When HfO$_{2}$ in the antipolar Pbca structure, dual-substituted on the cation sublattice with 9.38% La and 9.38% P (zero stress, one Hf$_{26}$La$_{3}$P$_{3}$O$_{64}$ special quasirandom structure (SQS)) is calculated with PBEsol (remark: not checked against measurements), the energy relative to the monoclinic phase is 70.7 meV per formula unit.